DFT results

Within optB88-vdW//rev-vdW-DF2, the Pd-Zn compound Pd$_2$Zn (space group Pnma) (remark: not checked against measurements; counts from a falsely ferromagnetic state of an element) is found to have a ΔG$_f$(200 °C), harmonic approximation of -0.450 eV/atom, a ΔG$_f$(300 °C), harmonic approximation of -0.448 eV/atom and a ΔG$_f$(400 °C), harmonic approximation of -0.446 eV/atom. An O atom (neighbours Zn at 1.89 Å (which has 4 O), In at 2.05 Å (4 O), In at 2.08 Å (5 O); 3.48 Å from the defect) at interstitial H (charge -1; as H on metal; nearest metals Zn at 1.7 Å, In at 2.0 Å, Ga at 2.9 Å, Zn at 2.9 Å and Zn at 3.2 Å) in amorphous In-Ga-Zn-O (In:Ga:Zn = 3:1:2) was studied in HSE06 ΔSCF on r2SCAN geometries (remark: not checked against measurements; a learned potential made the glass; usually not the lowest form at this charge; without the cell's charged background, about 0.2 eV higher per unit of positive charge), where its ΔBE(O 1s) relative to the O mean in the defect-free film equals -0.14 eV. Within ωB97M-V//ωB97X-D3(BJ), electron ionization of gaseous CF$_3$CHO with neutral loss of CF$_3$ to leave HCO⁺ and 2 free electrons (parent molecule: trifluoroacetaldehyde) is found to have a 0 K thermochemical threshold energy of 11.75 eV. A surface O atom (bonded to 3 Hf, and to B of the adsorbate; 1.0 Å below the adsorbate-free surface's top heavy atom) beside intact adsorbed BF3 on hydroxylated monoclinic HfO$_2$($\bar{1}$11) surface (2.3 terminal OH/nm², 2.3 bridging OH/nm²) (coverage 0.76 per nm²) was studied in r2SCAN+rVV10, where its smallest bond length d(O–Hf) equals 2.11 angstrom, its longest O–Hf bond equals 2.45 angstrom and its d(O–B_ads) equals 1.45 angstrom.